DFT results

Within r2SCAN meta-GGA, V2B3 (space group No. 63) is found to have a formation energy from the elements of -0.85 eV/atom. In experiments on it, the formation enthalpy is -0.716 eV/atom (298 K). MgHg2 (space group No. 139) was studied in DFT (PBEsol), where its net magnetization equals 0.00 μB/atom. Within our DFT code (PBEsol), Si: silicon with 3 H added, structure e3cabb is found to have a ΔE vs. initial structure of 0.21 eV. LiRhF4 (space group No. 14) was studied in r2SCAN meta-GGA, where its Wulff-averaged surface energy equals 0.76 J m-2, its particle flatness (Wulff model) equals 1.23, its elongation ratio of the Wulff shape equals 1.15 and its E_form (5 nm NP) equals -2.198 eV/atom. Within r2SCAN meta-GGA, CsBaPd4As4 (space group P4/mmm) is found to have a mass per unit volume of 6.81 g/cm³, an energy of cohesion of 3.71 eV/atom and a DOS(EF) of 0.649 per eV per atom. Th2N2ICl (space group No. 99) was studied in r2SCAN+rVV10, where its formation energy from the elements equals -2.26 eV/atom. Within our DFT code (PBEsol), HfO2: polar orthorhombic HfO2 with 1 La and 2 O added, and 1 Hf removed, in charge state −1, structure c88095 is found to have a ΔE vs. initial structure of -0.44 eV. PrCo2Ge2 (space group No. 139) was studied in r2SCAN meta-GGA, where its formation energy from the elements equals -0.53 eV/atom. Within r2SCAN meta-GGA, LaNiAlGe2 (space group No. 107) is found to have an average volume per atom of 18.8 Å³ per atom. Within r2SCAN+rVV10, Ra2Ca2Bi2O (space group No. 194) is found to have a formation energy from the elements of -1.60 eV/atom. Ge–20% Si alloy with aluminum doping of 10^17.8 cm⁻³, grown at 600 °C under a hydrogen partial pressure of 10^−1 bar and post-annealed at 300 °C was studied in our DFT code (r2SCAN) (remark: an upper limit), where its compensating charge density (log10 of the value in cm⁻³) equals 12. Within VASP (PBEsol with hybrid band edges), CdTe with 50% ZnTe, doped with 10^18 cm⁻³ As, grown at 600 °C with anion share 0.2 is found to have a log10 of the p-type carrier density in 1/cm³ of 17.74, a compensating charge density (log10 of the value in cm⁻³) of 17.02, a solid solubility as log10(atoms/cm³) of 18.24 and a supersaturation in energy terms of -0.0738 eV. Within r2SCAN meta-GGA, AcCuSi (space group No. 109) is found to have a net magnetization of 0.00 μB/atom. Within DFT-LDA, YbPd2Pb (space group Fm-3m) is found to have a net magnetization of 0.00 μB/atom. Within HSE06 hybrid DFT, LiCaN (space group Pnma) is found to have a calculated band gap of 2.40 eV. LuHSe (space group No. 129) was studied in r2SCAN+rVV10, where its calculated band gap equals 0.54 eV.